{"formula": "single cobalt adatom on Ru(0001) whose surface layer is a quarter Bi", "xc": "PBEsol", "remark": "the clean slab's structure differs between functionals; the added element's arrangement is assumed", "nearest-neighbour distance to Ru at the saddle point for the most facile hop [Å]": 2.17, "height h at the TS of the most favorable hop, above the top atom of the clean surface [Å]": 1.02, "Bader charge in the transition state (TS) of the easiest hop [e]": 0.07, "abs(μ_spin) on the adatom (Hirshfeld, easiest-hop saddle) [Bohr magnetons]": 1.46}